Simulation summary

GaAl₂C (P6₃/mmc, #194) by PBEsol -> formation enthalpy -0.03 eV per atom